Computed values

crystal, system, functional, remark, result
t-phase Hf0.25Zr0.75O2 (P42/nmc) with 6.25% Y (cation-site basis) and 1.56% compensating O vacancies (O-site basis), "zero stress, one Zr23Hf7Y2O63 special quasirandom structure (SQS)", r2SCAN+rVV10, this method missed its lab check, mean static permittivity (at fixed strain) 45.1; lowest principal static permittivity (at fixed strain) 20.8; middle principal static permittivity (at fixed strain) 54.2; highest principal static permittivity (at fixed strain) 60.3
rutile GeO2, "complex of substitutional gallium on the germanium site and a missing oxygen atom (GaGe–VO), charge -1, atom: Ge with 5 O at 1.91 to 1.95 Å, 1.8 Å from the defect", r2SCAN ΔSCF, such values missed their lab check, core-level Ge 2p binding-energy shift (relative to the perfect crystal) -1.08 eV; initial-state part of the Ge 2p shift (relative to the perfect crystal) -0.49 eV; final-state (screening) part of the Ge 2p shift (relative to the perfect crystal) -0.59 eV